Calculated properties

Compound & Symmetry & System & Method & Remark & Result \\
\hline
CH$_{2}$N(a) → CH$_{2}$(a) + N(a) on CoSi(100)-Co/Si & - & - & optB88-vdW//rev-vdW-DF2 & not checked against measurements & reaction energy (each species adsorbed separately) 0.38 eV \\
fluorinated wurtzite ZnO(10-10), with 11.9 F per nm² & - & ligand transfer F* + SiHCl(CH3)2 → H* + SiFCl(CH3)2, which hands H to a top Zn atom (originally bonded to 4 F and 1 O), 1.34 nm² cell & r²SCAN+rVV10 & the surface is metastable, as it has a lower form & zero-point correction to the adsorption energy before reaction 0.04 eV \\
the reaction CH* → C* + H* on Si/Ti-terminated C54-TiSi2(131) (axes a < b < c) & - & - & harmonic transition-state theory on RPBE//rev-vdW-DF2 & - & log10 of the forward rate constant in s⁻¹ (200 °C) -2.3; log10 of the forward rate constant in s⁻¹ (300 °C) 0.4; log10 of the forward rate constant in s⁻¹ (400 °C) 2.3 \\
cubic zirconium mononitride & Fm-3m, no. 225 & Li impurity, element-rich limits at μ$_{i}$ = μ$_{i}$(pure element) or where a vacancy formation energy reaches zero, other compounds neglected & PBEsol on r²SCAN geometries & not checked against measurements & equilibrium activation energy of diffusion as an interstitial, from its most stable site (Zr-rich) 4.39 eV; equilibrium activation energy of diffusion as an interstitial, from its most stable site (N-rich) 7.37 eV \\
α-cristobalite SiO2(101) with 4.9 NH2 per nm² & - & reaction N-H* + InMe3 → N-InMe2* + CH4 (first ligand exchange), 1.63 nm² cell & RPBE//r²SCAN+rVV10 & r2SCAN+rVV10 missed its lab check on barriers; the surface is metastable, as it has a lower form & activation barrier (from the adsorbed state) 1.41 eV; transition-state energy (relative to the separated reactants) 1.20 eV; reverse barrier (from the adsorbed products) 1.46 eV \\
a-In-Zn-O (cation ratio In:Zn = 1:3) & - & H atom (of a hydroxyl; nearest O at 1.030 and 1.49 Å; its O has Zn at 1.95 Å (which has 4 O), Zn at 1.98 Å (4 O), In at 2.28 Å (4 O)) at interstitial H (charge -1; as a hydroxyl; nearest metals Zn at 2.3 Å, Zn at 2.3 Å, Zn at 2.4 Å, Zn at 2.5 Å and Zn at 2.7 Å) & LAK on r²SCAN geometries & such values missed their lab check, which had only other elements; a learned potential made the glass; it may ionize in a larger cell; metals trap two of the electrons, and in HSE06 such forms are almost never as stable as charge +1; includes a lasting rearrangement of the glass & quadrupole coupling C_Q of ²H 0.127 MHz; field-gradient asymmetry η 0.11 \\
β-Si3N4(0001) with 6.0 OH and 6.0 NH per nm², carrying the product of O-H* + Ru(tmm)(CO)3 → O-Ru(CO)3(tmm·H)* & - & reaction Ru(CO)3(tmm·H)* + H2 → Ru(CO)2(tmm·H)(H2)* + CO, A = 1.50 nm², P = 10 Pa & transition-state theory on rev-vdW-DF2//r²SCAN+rVV10 & not checked against measurements; a lower path may exist; the ligand could probably leave far faster unaided; the slab has a lower form & log10 of the net rate per site in s⁻¹, ignoring competing reactions (150 °C) -7.9; log10 of the net rate per site in s⁻¹, ignoring competing reactions (250 °C) -5.3; log10 of the net rate per site in s⁻¹, ignoring competing reactions (350 °C) -3.5; log10 of the net rate per site in s⁻¹, ignoring competing reactions (450 °C) -2.2 \\
α-gallium(III) nitride & - & substitutional P on the N site neighboring a vacant N site, charge 0, spin 1/2, about Cs symmetry, nucleus: Ga with 4 N at 1.94 to 1.96 Å, 5.57 Å from the atom with the most spin, mean of 2 alike & HSE & - & quadrupole coupling eQVzz/h of ⁶⁹Ga 5.49 MHz; field-gradient asymmetry η 0.28; net spin on the atom (in its Voronoi cell) 0.005 electrons; net s spin on the atom (in its PAW sphere) 0.002 electrons; net p spin on the atom (in its PAW sphere) 0.002 electrons; net d spin on the atom (in its PAW sphere) 0.001 electrons \\
amorphous In-Ga-Zn-O (In:Ga:Zn = 1:3:2) & - & O atom (bonded to 2 In, 1 Ga and 1 Zn; 3.51 Å from the defect) at interstitial H (charge -1; as H on metal; nearest metals In at 1.7 Å, Zn at 1.9 Å, Ga at 2.3 Å, Ga at 2.9 Å and In at 3.3 Å) & r²SCAN & not checked against measurements; a learned potential made the glass; usually not the lowest form at this charge; without the cell's charged background, about 0.2 eV higher per unit of positive charge; with the core hole its sign may differ & initial-state O 1s binding-energy shift (relative to its element's mean in the defect-free film) 0.27 eV; initial-state O 1s binding-energy shift (relative to the same atom without the defect) 0.01 eV \\
gaseous LaH(OMe)2⁺ & - & doublet, rearranged, cation of: hydridodimethoxolanthanum & ωB97X-D3(BJ) & - & shortest La-H distance 3.207 Å; shortest La-O distance 2.074 Å \\
clean (100) surface of TiN & - & reaction [C6H6N]* + Ru(EtCp)2 → EtCp* + [C6H6N]Ru(EtCp)* (Ru(EtCp)2 = bis(ethylcyclopentadienyl)ruthenium) at a full inhibitor layer of aniline (bound by aniline → C6H6N* + ½ H2; 4.5 per nm²), less one molecule per cell,, A = 1.78 nm², P = 10 Pa & transition-state theory on optB88-vdW//r²SCAN+rVV10 & not checked against measurements; a lower path may exist; from a constrained structure, not a true saddle; with estimated vibrations & log10 of the reaction probability per collision (250 °C) -42.8 \\
electron ionization of gaseous RhF with loss of a neutral fluorine atom to leave Rh⁺ + 2e⁻ & - & - & ωB97M-V//ωB97X-D3(BJ) & not checked against measurements; an atom's spin-orbit lowering may be too small & thermochemical threshold energy at 0 K 11.34 eV \\
MoOCl$_{3}$_ads → MoOCl$_{2}$_ads + Cl_ads on silicon-terminated Mo$_{3}$Si(110) & - & - & RPBE//rev-vdW-DF2 & the top lies below the separated reactants or products & activation barrier from the adsorbed reactant -0.19 eV; energy of the transition state relative to the gas-phase reactant -1.38 eV \\
gaseous Nb(O)H2⁺ & - & rearranged, cation of: dihydridooxoniobium & ωB97M-V//ωB97X-D3(BJ) & a ground state's spin is unsure & ground-state spin multiplicity 3 \\
gas-phase EI fragmentation pathway TaCl$_{4}$(NH$_{2}$) + e⁻ → TaCl$_{3}$(NH$_{2}$) + Cl⁺ + 2e⁻ & - & - & r²SCAN-D4//ωB97X-D3(BJ) & not checked against measurements & thermochemical threshold energy at 0 K 17.09 eV \\
Al-terminated CsCl-type NiAl(100) under a thin melt-quenched Si3N4 layer & - & layer of 48 atoms per nm², mean of 2 samples, 131 Å² surface cell & LAK + Boltzmann transport & the same calculation in r2SCAN missed its lab check on pure metals; a learned potential made the layer & diffuseness 1 - p of electron scattering (share of drift momentum lost, 0 if specular) 0.799; added resistivity times thickness per surface of a thick film 9.02 μΩ cm nm \\
(0001)-oriented graphite & - & one impact of a neutral 14 eV Ar atom, 60° off-normal incidence, aimed along a line 1.38 Å from one top-layer C atom and 1.31 Å from another, substrate temperature 0 K, depths relative to the highest substrate atom, negative above it & r²SCAN molecular dynamics & one trajectory, not a mean & gain in potential energy (at 43.9 fs) 2.67 eV; gain in potential energy (at 51.4 fs) 2.70 eV; gain in potential energy (at 70.5 fs) 2.71 eV; gain in potential energy (at 89.8 fs) 2.57 eV; gain in potential energy (at 118.5 fs) 2.58 eV; gain in potential energy (at 137.7 fs) 2.04 eV \\
F-passivated Ge(111) & - & reaction H2(g) + F* → H* + HF(g) (exchange with a surface group; the two bonds swap partners) at a surface Ge atom, A = 1.25 nm² per surface cell & rev-vdW-DF2//r²SCAN+rVV10 & not checked against measurements; a state may be no true minimum & reverse barrier (from the adsorbed products) 1.56 eV \\
Ga3≡N• dangling bond near the Al$_{2}$O$_{3}$/Al$_{0.25}$Ga$_{0.75}$N(0001) interface & - & 1.0 Å into the Al0.25Ga0.75N from interface 2, the N face, (000-1), of Al0.25Ga0.75N against Al2O3, total charge 0, reaction: N• + H2 → N-H + H & r²SCAN & one path at one site in one model; the start was held apart, and is no minimum; not checked against measurements & energy of the initial state relative to the neutral dangling bond alone and H2 in the gas 0.51 eV \\
polar orthorhombic (Pca21) ZrO2 with Nb on 12.5% of the cation sites and compensating vacancies on 3.12% of the cation sites & - & stress-free, one quasi-random Zr27Nb4O64 cell, uniform polarization reversal with oxygen crossing the cation planes, through Pbcm & GGA-PBEsol & the same calculation in r2SCAN+rVV10 missed its lab check; real films switch at far lower fields & intrinsic coercive field from the path's steepest slope (forward) 15.6 MV/cm; intrinsic coercive field from the path's steepest slope (backward) 18.3 MV/cm \\
Cl-terminated Si(100)-(2×1), one Cl per surface dimer atom & - & reaction Cl* + SiHCl3 → H* + SiCl4, A = 1.18 nm² per cell & HSE06-D3(BJ)//r²SCAN+rVV10 & r2SCAN+rVV10 missed its lab check on barriers & activation barrier (from the adsorbed state) 1.90 eV; transition-state energy (relative to the separated reactants) 1.57 eV \\
reduced-density amorphous InGaZnO$_{4}$ (ρ = 5.53 g cm⁻³) & - & H atom (of a hydroxyl; nearest O at 1.020 and 1.55 Å; its O has Zn at 1.98 Å (which has 4 O), In at 2.15 Å (5 O), In at 2.49 Å (6 O)) at interstitial H (charge +1; as a hydroxyl; nearest metals Zn at 2.3 Å, Ga at 2.5 Å, In at 2.6 Å, Zn at 2.8 Å and In at 2.9 Å) & LAK on r²SCAN geometries & such values missed their lab check, which had only other elements; a learned potential made the glass & quadrupole coupling C_Q of ²H 0.148 MHz; field-gradient asymmetry η 0.05 \\
SiCl$_{2}$(NSi$_{2}$H$_{6}$)⁻ formation by electron attachment to gas-phase SiCl$_{3}$(NSi$_{2}$H$_{6}$) with loss of a neutral chlorine atom & - & - & PBE0-D3(BJ)//ωB97X-D3(BJ) & not checked against measurements & thermochemical threshold energy at 0 K 2.15 eV \\
aqueous cleavage of the P-O bond of [PH(O)(OH)-OPH(O)2]⁻ by water & - & neat H₂O, direct path not via an adduct, 3 added explicit H₂O & PBE0-D3(BJ)/SMD//B3LYP-D4 & this method missed its lab check; the change with temperature is unreliable & log10 of the Eyring rate per bond in s⁻¹ (80 °C, in pure water) -2.2; log10 of the Eyring rate per bond in s⁻¹ (160 °C, in pure water) -0.2 \\